DFT results

Within PBE, TaMoCo₆ [#187] (at 2.5 GPa) is found to have a density of states N(E) averaged over approximately EF ± 0.2 eV of 0.938 states/eV per atom.

Within PBEsol, SnMgGe₂N₄ [#8] is found to have a minimum first-shell distance around N of 1.814 Å and a longest N bond length in the first coordination shell of 2.059 Å.

AlV [#123] was studied in r2SCAN, where its density of states N(E) averaged over approximately EF ± 0.2 eV equals 0.625 states/eV per atom and its Fermi-surface average of vF equals 3.918 10⁵ m/s.

Y₃AlO₆ [#8] (+1.5% shear strain between [100] and [010]) was studied in PBE, where its computed bandgap equals 3.3 eV.

Ge₃BiGaTe₆ [#160] was studied in r2SCAN, where its computed bandgap equals 0.0 eV.

A free-standing 2D crystal of ZrSSe (+1.5% biaxial strain in its plane) was studied in WC, where its computed bandgap equals 0.8 eV.

In2NiAg2Cu7 [Pmm2] was studied in PBE (remark: doubtful: it includes the strain energy of another functional's geometry), where its formation energy from the elements equals 0.1 eV per atom.

As measured, Sn (β (white), I41/amd) has a density of 7.31 g/cm³ (293 K). Sn [R-3m] was studied in PBEsol, where its crystallographic density Dx equals 7.079 g/cm³, its mean nearest-neighbour (NN) spacing equals 3.037 Å, its unit cell dimension a equals 4.155 Å, its c-axis length equals 5.588 Å and its ⟨d⟩ from the Sn site to its 6 NNs equals 3.037 Å.

In₂FBr [#123] was studied in PBEsol, where its formation energy from the elements equals -0.9 eV per atom.

In₃Ga₂AlN₆ [#156] (+0.5% uniaxial strain along [0001]) was studied in GFN1-xTB (tight binding), where its cell volume per atom equals 15 Å^3/atom.

Within PBEsol, BaY₂Zr [#187] (-0.5% uniaxial strain along [1-100]) (remark: doubtful) is found to have a Fermi-surface average of vF of 2.401 10⁵ m/s.

Within PET-OMAD-S (machine-learned potential), Cd4SeTe3 [P3m1] (-1% biaxial strain in the (0001) plane) is found to have a strain energy per atom of 1.481 meV atom⁻¹ and an average in-plane stress (tensile positive) of -0.738 GPa.

ordered In₀.₅Al₀.₅As₀.₅Sb₀.₅ [#156] was studied in PBE+D3(BJ), where its cell volume per atom equals 29 Å^3/atom.

ordered Cd₀.₄Mg₀.₆Se₀.₄Te₀.₆ [#8] was studied in PBE, where its CBM effective mass equals 0.14 m_e.

Within PBEsol, BaLiAgGeSe₄ [#82] (+3% uniaxial strain along [001]) is found to have a strain energy per atom of 1.916 meV atom⁻¹ and a uniaxial stress (+ tensile, − compressive) of 0.780 GPa.

Within PBE, ordered Mg₀.₅Zn₀.₅O [#166] (+2.4% uniaxial strain along [0001]) is found to have an εs of 20.

Within MACE-MPA-0 (machine-learned potential), Sr₂HfRuO₆ [#12] is found to have a cell volume per atom of 13 Å^3/atom.

Cs₃Fe₂ZnF₉ [#194] was studied in PBE+U, where its formation energy from the elements equals -2.8 eV per atom.

NiW₂ [#225] was studied in EAM (force field), where its cell volume per atom equals 17 Å^3/atom.

SnGe₂N₄ [#74] (+2% biaxial strain in the (001) plane) was studied in r2SCAN+rVV10, where its direction-averaged hole mass mh (harmonic mean) equals 0.704 m_e, its strain energy per atom equals 10.03 meV atom⁻¹ and its average in-plane stress (tensile positive) equals 7.075 GPa.

RuPd₂NiGe₂ [#115] (+0.5% biaxial strain in the (001) plane) was studied in r2SCAN, where its cell volume per atom equals 14 Å^3/atom.

Ge₂Si [#12] (+1% biaxial strain in the (010) plane, other dimensions held) was studied in HSE06@PBE, where its computed direct band gap equals 0.840 eV.

Within SevenNet-l3i5 (machine-learned potential), ordered MoSe₀.₂₅Te₁.₇₅ [#156] (remark: doubtful: it includes the strain energy of another functional's geometry) is found to have a formation energy from the elements of -0.3 eV per atom.

SnCdO2 [P4mm] (at 6 GPa) was studied in LDA (remark: doubtful: the gap is so narrow that the bands may be crossed or inverted), where its computed direct band gap equals 0.998 eV.